Calculated properties

HISS predicts that CrCuV2 [#123] has a calculated energy band gap of 0.00 eV.
LDA predicts that CuMg5Rh [#123] (constrained to the Mg5RhAg lattice) has a calculated energy band gap of 0.00 eV.
HSE06 predicts that BiO2Y2 [#139] (at 7.5 GPa) has a calculated energy band gap of 0.00 eV. In the lab, BiO2Y2 (I4/mmm) at ambient pressure shows a band gap of 0 eV (a metal, no gap).
evGW0@r²SCAN gives HfTi7O16 [P1] a calculated energy band gap of 4.21 eV.
AM05 predicts that IrNb2O8Ru [#44] (under biaxial strain of +1.5% in the (001) plane) has a calculated energy band gap of 0.00 eV.
GW (G0W0@r²SCAN) gives BeHg2Te4Zn [#160] a calculated energy band gap of 1.06 eV.
optB86b-vdW gives OZr3 [#182] (under biaxial strain of +1% in the (0001) plane) a calculated energy band gap of 0.00 eV.
HSEsol predicts that Sc2Se3 [#70] has a calculated energy band gap of 1.40 eV. In the lab, it shows a band gap of 2.13 eV.